DFT (r2SCAN) gives the Pd-Ga-Bi compound Pd4GaBi5 [C2/m] a states at the Fermi level of 0.39 per eV per atom. DFT (r2SCAN) predicts that Hf6Si2B [P-62m] has an absorption of a small sphere in water (400 to 700 nm) of 16 μm²/μm³ and an absorption of a small sphere in water (700 to 1350 nm) of 4.0 μm²/μm³.